First-principles data

We ran r²SCAN on ScNiF$_{7}$ (space group #4) and found that its density is 3.80 g/cm³, its energy above competing phases is -5 meV/atom and its cohesive energy is 4.39 eV/atom.
We ran r²SCAN on W2SiO6 (space group P21) and found that its density is 8.05 g/cm³, its energy above competing phases is 109 meV/atom, its cohesive energy is 6.48 eV/atom and its states at Fermi level is 0.09 per eV per atom.
When Li4Fe4CoAs5 (space group P4/n) is calculated with r²SCAN, the density is 4.95 g/cm³, the energy above competing phases is 51 meV/atom, the cohesive energy is 3.56 eV/atom and the states at Fermi level is 0.16 per eV per atom.
When ZrCu$_{4}$O$_{4}$ (space group #14) is calculated with r²SCAN, the density is 5.82 g/cm³, the energy above competing phases is 62 meV/atom and the cohesive energy is 5.15 eV/atom.
We ran r²SCAN on Cu$_{5}$Co$_{3}$ (space group #123) and found that its density is 9.14 g/cm³, its energy above competing phases is 45 meV/atom, its cohesive energy is 4.16 eV/atom and its states at Fermi level is 0.43 per eV per atom.
We ran r2SCAN+U on AgCoSe$_{2}$O$_{8}$ (space group #12) and found that its density is 4.72 g/cm³ and its energy above competing phases is 4 meV/atom.
We ran r²SCAN on Ga$_{6}$Se (space group #166) and found that its density is 4.97 g/cm³, its energy above competing phases is 61 meV/atom and its cohesive energy is 2.93 eV/atom.
When Mn$_{5}$SiB$_{2}$ (space group #140) is calculated with r²SCAN, the density is 6.64 g/cm³, the energy above competing phases is 28 meV/atom, the cohesive energy is 4.50 eV/atom and the states at Fermi level is 0.52 per eV per atom.
When SrPd3Si5 (space group Pmmn) is calculated with r²SCAN, the density is 5.83 g/cm³, the cohesive energy is 4.59 eV/atom and the states at Fermi level is 0.267 per eV per atom.
When Pd$_{4}$H$_{3}$ (space group #221) is calculated with r²SCAN, the density is 10.64 g/cm³, the energy above competing phases is 38 meV/atom, the cohesive energy is 3.41 eV/atom and the states at Fermi level is 0.27 per eV per atom.
When Mo$_{7}$In$_{6}$N$_{14}$ (space group #176) is calculated with r²SCAN, the density is 8.27 g/cm³, the cohesive energy is 4.64 eV/atom and the states at Fermi level is 0.226 per eV per atom.
We ran r2SCAN+U+rVV10 on CrF3 (space group P6322) and found that its density is 4.18 g/cm³. Experimentally, CrF3 (rhombohedral, R-3c) has a density of 3.8 g/cm³.